DFT results

1. orthorhombic K2C2O5 (potassium pyrocarbonate) (space group Pmc21, #26): DFT (r2SCAN) formation energy -1.7 eV/atom
2. monoclinic Na5InO4 (space group Cc, #9): DFT (r2SCAN) formation energy -1.5 eV/atom
3. orthorhombic RaMn2Bi2 (space group Pnma, #62): DFT (r2SCAN) formation energy -0.5 eV/atom
4. tetragonal Ra2TeF2 (space group P4/mmm, #123): r²SCANh formation energy -3.3 eV/atom
5. orthorhombic LiAlS2 (lithium aluminum disulfide) (space group Pna21, #33): DFT (PBE) formation energy -1.3 eV/atom
6. cubic SmRu (space group Pm-3m, #221): DFT (PBE) formation energy -0.1 eV/atom
7. monoclinic LuScZrO5 (space group Cc, #9): DFT (r2SCAN) formation energy -3.8 eV/atom
8. Cr5V3O16 (space group P1): r²SCAN+U formation energy -2.3 eV/atom
9. PaCuAs2 (space group P4/nmm): DFT (r2SCAN) formation energy -0.7 eV/atom
10. monoclinic Zn2GaSi2As5 (space group C2, #5): DFT (r2SCAN) formation energy -0.3 eV/atom
11. NaAlTe2 (space group I-42d): DFT (r2SCAN) formation energy -0.8 eV/atom
12. Na3LiBr4 (space group Cmc21): DFT (PBE) formation energy -1.6 eV/atom